First-principles data

r2SCAN+rVV10 predicts that LaNi2SbN (Cmcm) has a volume of 16.1 Å³ per atom.